Q: What does r²SCAN+rVV10 give for a BiNa$_{2}$Cs$_{2}$(01-18) slab (R-3m)?
A: The workfunction is 1.88 eV.